Simulation summary

gallium orthotantalate [Cmmm] by DFT (LDA) => CBM effective mass 0.62 m₀
LaLuCu<sub>2</sub>O<sub>2</sub>Te<sub>2</sub> [P4mm] by DFT-HSE06 => CBM effective mass 1.20 m₀
BaSrCdSb2 [Cmc21] by rev-vdW-DF2 => CBM effective mass 0.26 m₀
NaHTe [P2<sub>1</sub>/m] by TASK => CBM effective mass 0.63 m₀
Sr<sub>2</sub>CdPSb [Cmc2<sub>1</sub>] by DFT-PBEsol => CBM effective mass 0.13 m₀
Cs3Rb2AgSb2 [R-3m] by N12 => CBM effective mass 0.15 m₀
Sr<sub>6</sub>As<sub>3</sub>I<sub>2</sub>Cl [C2/m] by PBEsol+D3(BJ) (remark: doubtful) => CBM effective mass 0.44 m₀
Mg<sub>3</sub>ZnTi<sub>2</sub>O<sub>8</sub> [R-3m] by DFT-PBEsol => CBM effective mass 3.78 m₀
Mo<sub>2</sub>S<sub>2</sub>SeTe [Cm] by DFT (LDA) (remark: doubtful) => CBM effective mass 0.62 m₀
Mg<sub>3</sub>HgSe<sub>2</sub>Te<sub>2</sub> [R3m] by rSCAN => CBM effective mass 0.12 m₀
Cd4SnSiO8 [I-4] by PBEsol+D3(BJ) => CBM effective mass 0.23 m₀
HfMn<sub>2</sub>O<sub>6</sub> [P-31m] by DFT-r2SCAN (remark: not the ground state; doubtful) => CBM effective mass 0.88 m₀
MgZn<sub>5</sub>Te<sub>2</sub>Se<sub>4</sub> [Cm] by DFT-PBEsol => CBM effective mass 0.10 m₀
CsPdI<sub>3</sub> [C2/m] by DFT (LDA) (remark: doubtful) => CBM effective mass 9.28 m₀
GeSb<sub>2</sub>S<sub>4</sub> [R-3m] by r2SCAN+rVV10 => CBM effective mass 0.23 m₀
Sr<sub>2</sub>Pb<sub>4</sub>Sb<sub>3</sub>As [Cm] by DFT-r2SCAN (remark: doubtful) => CBM effective mass 0.24 m₀
CaGaAlSe<sub>4</sub> [Cmcm] by DFT-PBEsol (remark: doubtful) => CBM effective mass 0.46 m₀
BaSeI [Immm] by DFT-PBEsol => CBM effective mass 0.82 m₀
YAgF4 [P4/mmm] by DFT (LDA) => CBM effective mass 0.53 m₀
B2NP [P-4m2] by rSCAN => CBM effective mass 0.31 m₀
LaSbO<sub>3</sub> [R3m] by AM05 => CBM effective mass 0.92 m₀
CsSbS2 [R3m] by DFT-PBEsol => CBM effective mass 0.22 m₀
K<sub>3</sub>Sc<sub>3</sub>TeSe<sub>5</sub> [Cm] by r2SCAN+D3(BJ)-ATM (remark: doubtful) => CBM effective mass 0.71 m₀
MgHg<sub>3</sub>S<sub>4</sub> [P-4m2] by WC (remark: doubtful: the gap is so narrow that the bands may be inverted) => CBM effective mass 0.04 m₀